First-principles data

* In<sub>2</sub>Al<sub>2</sub>PSbAs<sub>2</sub> (Cmm2): r2SCAN longitudinal sound speed in the polycrystalline material 4.880 km/s, shear sound speed (polycrystalline) 2.728 km/s, θ<sub>D</sub> from elastic constants 303.7 K
* Hf<sub>2</sub>Nb<sub>4</sub>CN<sub>5</sub> (P3m1), neutral Nb monovacancy (site 1 of 4), 48 atoms per supercell: HSEsol density of states within about 0.4 eV of the Fermi energy 0.218 states/eV per atom
* perovskite LaZrNO<sub>2</sub>, C replacing N, substituted fraction x = 1/8: r2SCAN a-axis lattice constant 5.767 Å, b-axis length 8.531 Å, length of lattice vector c 5.743 Å, mean distance between the dopant and its 4 nearest neighbours 2.421 Å, volume change per atom 0.304 %
* Y<sub>2</sub>SSe<sub>2</sub>(010) surface (Immm), 8.4 Å thick layer: HSE06 calculated band gap 2.31 eV
* In3Bi3Te2Se4 (P1): HSE06 (remark: doubtful: the k-mesh, or the interpolation on it, may be too coarse) InBiTe<sub>2</sub>–InBiSe<sub>2</sub> mixing energy (R3m endmembers as reference) 7.454 meV per atom
* ordered Mg<sub>0.5</sub>Cd<sub>0.5</sub>S(010) surface (Cm), 10.2 Å thick layer: LDA conduction band minimum below the vacuum level 4.19 eV
* Sr<sub>3</sub>Sn<sub>2</sub>O<sub>7</sub> (Cmcm), Si replacing Sn, doped with 25% silicon: LDA calculated largest energy gap near the Fermi level 2.432 eV, calculated occupied-unoccupied gap 2.432 eV
* CrAsTe (Pca2<sub>1</sub>): r2SCAN net spin moment 1.00 μ_B/atom
* Sr<sub>3</sub>CuSn<sub>3</sub> (P-1), neutral interstitial H atom, 28 atoms per supercell: optPBE-vdW density of states within about 0.4 eV of the Fermi energy 0.397 states/eV per atom
* Ta<sub>2</sub>NbCr<sub>5</sub>N<sub>4</sub> (P4mm), neutral N monovacancy (next to 1 Cr, 4 Nb and 1 Ta), 48 atoms per supercell: r2SCAN (remark: doubtful) density of states within about 0.4 eV of the Fermi energy 0.340 states/eV per atom, spin polarization around the Fermi energy -6.40 %, total spin moment per cell 8.097 μ_B, largest local magnetic moment (spin contribution) 2.674 μ_B
* scandium bromide (ScBr<sub>3</sub>) (R-3), two-dimensional crystal, number of layers: 3: rVV10 E<sub>vac</sub> − E<sub>VBM</sub> 7.22 eV
* La<sub>2</sub>Pd<sub>4</sub>GeAs<sub>3</sub> (C222): HSE06 density of states within about 0.4 eV of the Fermi energy 0.330 states/eV per atom
* KGaCr<sub>2</sub>O<sub>8</sub> (C2/m), N replacing O (site 1 of 3), substituted fraction x = 1/24: r2SCAN a-axis lattice constant 8.610 Å, b-axis length 5.446 Å, length of lattice vector c 7.670 Å, avg. dopant–NN distance 1.673 Å, volume change per atom 1.007 %
* Co<sub>2</sub>NiAl<sub>5</sub>(100) surface (I4mm), 7.9 Å thick layer: r2SCAN density of states within about 0.2 eV of the Fermi energy 0.500 states/eV per atom
* Mg<sub>2</sub>Y<sub>3</sub>Au<sub>3</sub>In (Cm), Hg replacing Au (next to 2 In, 4 Mg and 3 Y), substituted fraction x = 1/9: SOGGA (remark: doubtful: it includes the strain energy of another functional's geometry) substitution energy 0.59 eV
* Ba<sub>2</sub>MgSn<sub>6</sub>(10-10) surface (P-3m1), 12.0 Å thick layer: r2SCAN E<sub>vac</sub> − E<sub>F</sub> 2.86 eV